Simulation summary

1. Sc4Pd5Cu (space group P4/mmm): DFT-r2SCAN wavelength of the dip in reflectivity 390 nm, reflectivity at the dip 28 %
2. Mg2HfZr2 (space group I4/mmm): DFT-r2SCAN wavelength of the dip in reflectivity 430 nm, reflectivity at the dip 56 %
3. YZrNi2P2 (space group P63/mmc): DFT-r2SCAN wavelength of the dip in reflectivity 550 nm, reflectivity at the dip 35 %
4. BaZr2Se4 (space group Cmcm): r²SCAN+rVV10 wavelength of the dip in reflectivity 600 nm, reflectivity at the dip 26 %